Calculated properties

Task: estimate the DFT-PBEsol result for Cd1 Hg1 Mg1 Se3 (space group P3m1).
Answer: elastic constant C33 76.19 GPa, elastic constant C44 12.64 GPa, Poisson's ratio (Hill average) 0.366, longitudinal speed of sound in a polycrystal 3.481 km/s, transverse speed of sound in a polycrystal 1.602 km/s and elastic Debye temperature 177.7 K

Q: What does DFT-PBE give for In3 N8 V3 (space group Pm) (+3.6% biaxial strain in the (001) plane)?
A: The calculated smallest direct gap is 1.114 eV.

Task: estimate the DFT-PBE result for LaLuSi2O7 (space group C2) (+4.5% shear strain between [100] and [010]).
Answer: electron effective mass 0.55 m_e

Measurements on ZnS (phase not stated) find a hole mass of 0.58 m_e.
Task: estimate the DFT-PBE result for 10H-ZnS (space group P63mc).
Answer: hole mass (harmonic mean over directions) 0.397 m_e

Task: estimate the DFT-r2SCAN result for Bi1 Hg1 O2 (space group C2/m) (remark: doubtful: it includes the strain energy of another functional's geometry).
Answer: formation energy -0.83 eV/atom

Q: What does DFT-PBEsol give for MgZnO2 (space group Cm) (-0.5% biaxial strain in the (010) plane)?
A: The electron effective mass is 0.26 m_e.

Task: estimate the DFT-PBEsol result for ordered Cd₀.₅Zn₀.₅Se₀.₅Te₀.₅ (space group R3m).
Answer: volume 28.1 Å³/atom

Q: What does PW91 give for Au2 O4 Sr1 (space group I4₁/a)?
A: The formation energy is -1.20 eV/atom.

Task: estimate the GFN1-xTB (tight binding) result for C5 Si3 (space group P4̄3m) (-1.5% biaxial strain in the (001) plane).
Answer: volume 9.5 Å³/atom

Q: What does DFT-PBE give for ordered Cd₀.₅Zn₀.₅S (space group P3m1) (-0.75% uniaxial strain along [1-100])?
A: The electron effective mass is 0.14 m_e.

Task: estimate the PET-OMat-S (machine-learned potential) result for As1 Br6 Cs2 Rb1 (space group Fm3̄m) (+1% biaxial strain in the (001) plane).
Answer: energy relative to the unstrained cell 0.835 meV/atom and mean in-plane stress, positive in tension 0.306 GPa

Q: What does DFT-PBEsol give for O5 S1 Ti1 (space group Pnma) (+1% uniaxial strain along [010])?
A: The longest distance from O to its first shell of neighbours is 1.790 Å and the mean transverse strain is -0.255 %.